Simulation summary

| formula | system | method | remark | core-level C 1s binding energy (from the vacuum level of the adsorbate-free surface, calibrated to one measured line) [eV] |
|---|---|---|---|---|
| (101) surface of α-cristobalite SiO2 with a single-silanol density of 4.9 nm⁻² | C atom (in C6H16MoN3; bonded to 3 H and C; one of 3 alike) of the adsorbed product of the step O-Mo(NtBu)2(NMe2)* → O-Mo(NtBu)(NMe2)(NH)* + Me2C=CH2 (earlier: Mo(NtBu)2(NMe2)2 binds at O-H and loses NMe2 as HNMe2), at a coverage of 0.61/nm² | r²SCAN ΔSCF on r²SCAN+rVV10 geometries | its lab check passed, but had no case like this; the product may have lower forms | 290.31 |